{"compound": "BiGeTe₃", "space_group": "#148", "system": "neutral point defect Va_Bi, Bi-rich", "method": "r2SCAN+rVV10", "energy of formation [eV]": 2.12}
{"compound": "chalcopyrite zinc silicon arsenide", "method": "DD-RSH-CAM with spin-orbit coupling", "calculated band gap [eV]": 1.70, "experiment": "band gap 1.7 eV (chalcopyrite, 298 K)"}
{"compound": "(101̄) Fe₃Al₃Sn₂ surface", "space_group": "#2", "method": "r²SCAN", "workfunction [eV]": 4.39}
{"compound": "(110) Ni₂CrS₄ surface", "space_group": "#74", "method": "r²SCAN", "surface energy σ [J/m²]": 0.68}
{"compound": "Y₇Al₂₄CrO₄₈", "space_group": "#5", "method": "r²SCAN", "ρ_calc [g/cm³]": 4.10, "energy relative to competing phases [meV/atom]": 58, "E_coh per atom [eV per atom]": 6.57}
{"compound": "(210) ZrNbGe surface", "space_group": "#62", "method": "r²SCAN", "workfunction [eV]": 4.21}
{"compound": "(0001) Co₃Si₂ surface", "space_group": "#164", "system": "no spin", "method": "r²SCAN", "workfunction [eV]": 4.44}
{"compound": "(001) Sc₂CuGa₈ surface", "space_group": "#123", "method": "r2SCAN+rVV10", "surface energy σ [J/m²]": 1.25}
{"compound": "Sc₂Pd₂₁P₆", "space_group": "#225", "method": "r²SCAN", "rigidity modulus [GPa]": 47, "tensile modulus [GPa]": 130}
{"compound": "Rb₂CdSiTe₄", "space_group": "#121", "method": "HSE", "calculated direct band gap [eV]": 2.02, "calculated E_g (with SOC) [eV]": 1.60}
{"compound": "YNiRuGe₂", "space_group": "#119", "system": "neutral point defect Va_Ru, Ru-rich", "method": "r²SCAN", "energy of formation [eV]": 0.38}
{"compound": "(101̄0) CdTi₄N₃ surface", "space_group": "#194", "method": "r²SCAN", "surface energy σ [J/m²]": 1.87}
{"compound": "EuRhIn", "space_group": "Pnma", "system": "(101) surface", "method": "r²SCAN", "r2SCAN-calculated energy of nondissociative adsorption of N₂ [eV]": -1.07}
{"compound": "monoclinic indium niobate", "system": "neutral point defect Va_O", "method": "r²SCAN", "vacancy-induced change in total magnetic moment [Bohr magnetons]": 0.00}
{"compound": "RbNbO₃ (rubidium niobate)", "space_group": "#12", "system": "(110) face", "method": "the study of adsorption in HSE06 (starting from r2SCAN's structures)", "hybrid-DFT (HSE06) adsorption energy for *H [eV]": 0.63}
{"compound": "MgPd₂In₃", "space_group": "#227", "method": "r²SCAN", "volume [Å³ per atom]": 19.3}
{"compound": "Sc₂WC₂", "space_group": "#15", "method": "a learned potential, quasi-harmonic to first order, on a structure that the potential relaxed and DFT didn't", "average linear thermal expansion coefficient at 300 K (machine-learning potential) [10⁻⁶/K]": 5.8, "average coefficient of linear thermal expansion between 300 and 1000 K from a machine-learned interatomic potential [10⁻⁶/K]": 7.0, "MLIP-predicted mode-averaged Gruneisen parameter at T = 300 K": 1.18, "MLIP-predicted isochoric thermal pressure coefficient at 300 K [MPa/K]": 2.71}
{"compound": "(210) HfTiAs surface", "space_group": "#62", "method": "the study of adsorption in HSE06 (starting from r2SCAN's structures)", "hybrid-DFT (HSE06) adsorption energy for *H [eV]": -1.37, "hybrid-DFT (HSE06) adsorption energy for *N [eV]": -2.60, "ΔΔE_ads(H − N) from HSE06 hybrid DFT [eV]": 1.23}
{"compound": "tetragonal lead titanate", "space_group": "#99", "system": "neutral point defect Va_O", "method": "r²SCAN", "vacancy-induced change in total magnetic moment [Bohr magnetons]": 0.00}
{"compound": "LiSiF₅", "space_group": "#2", "method": "r2SCAN+rVV10", "rigidity modulus [GPa]": 27, "tensile modulus [GPa]": 68}
{"compound": "(331) ScNi₄Zn surface", "space_group": "#216", "system": "no spin", "method": "r²SCAN", "surface energy σ [J/m²]": 2.20}
{"compound": "ordered Sn₀.₀₆₂₅Si₀.₉₃₇₅F₄", "space_group": "#215", "method": "HSE", "calculated band gap [eV]": 7.77}
{"compound": "ordered BeGeAs₁.₅P₀.₅", "space_group": "#5", "method": "r2SCAN+rVV10", "ρ_calc [g/cm³]": 4.57, "energy relative to competing phases [meV/atom]": 3, "E_coh per atom [eV per atom]": 3.84}
{"compound": "Mg₄VO₅", "space_group": "#12", "method": "HSE", "calculated direct band gap [eV]": 3.60}
{"compound": "(201̄) Nb₃Te₄S₂ surface", "space_group": "#12", "method": "r2SCAN+rVV10", "surface energy σ [J/m²]": 0.20}
{"compound": "(001) NbAuAl₂ surface", "space_group": "#123", "method": "r²SCAN", "surface energy σ [J/m²]": 1.06}
{"compound": "ZrCoIn", "space_group": "#51", "method": "r2SCAN+rVV10", "elongation of the Wulff shape": 1.03, "flatness of the Wulff construction": 1.14, "area fraction of the dominant facet family in the Wulff shape [%]": 28, "mean surface energy of the equilibrium morphology [J/m²]": 1.78, "formation energy of a 5 nm nanoparticle [eV per atom]": -0.073}
{"compound": "(101) DyPaO₄ surface", "space_group": "#123", "method": "r²SCAN", "remark": "4f levels left out", "ionization potential [eV]": 6.49}
{"compound": "Lu₃TaO₇", "space_group": "#20", "method": "HSE", "K_HSE06 [GPa]": 157, "elastic shear modulus μ at the HSE06 level [GPa]": 92, "modulus of elasticity (HSE06) [GPa]": 230}
{"compound": "KGeSb", "space_group": "P63mc", "system": "(0001) surface", "method": "r²SCAN", "surface energy σ [J/m²]": 0.42}
{"compound": "(130) Y₄HfN₅ surface", "space_group": "#79", "method": "r²SCAN", "surface energy σ [J/m²]": 1.23}
{"compound": "YTa(AsO4)2(SO4)", "space_group": "Cc", "method": "r²SCAN", "compression modulus [GPa]": 52}